Simulation summary

At the DFT-r2SCAN level, monoclinic Al$_{12}$PtMg$_{16}$ (No. 8) (remark: metallic, and in good metals electrons carry most of the heat) shows a Pugh's ductility index (B/G) of 2.03, a longitudinal elastic wave velocity (v$_{l}$) of 5.91 km s⁻¹, a S-wave velocity V$_{S}$ of 3.22 km s⁻¹, an average speed of sound of 3.59 km s⁻¹, a Debye temperature (Θ$_{D}$) of 399 K and a minimum phonon thermal conductivity of 0.96 W/(m·K).
According to DFT-r2SCAN, monoclinic Al$_{3}$Pt$_{2}$Sc$_{2}$Si (No. 8) has a CIE 1976 lightness of 77, a CIELAB a* (+ red, − green) of 1, a CIE 1976 b* coordinate of 3 and a C* (CIELAB color) of 3.
At the DFT-r2SCAN level, tetragonal AlMn$_{6}$Si (No. 123) shows a local magnetic moment on Al of 0.06 μB and a local magnetic moment on Si of -0.04 μB.
According to r2SCAN+U, trigonal PuSrLiBr$_{6}$ (No. 163) has an avg. Bader charge (Li) of 0.92 e, an avg. Bader charge (Sr) of 1.62 e, an avg. Bader charge (Pu) of 1.97 e and an avg. Bader charge (Br) of -0.75 e.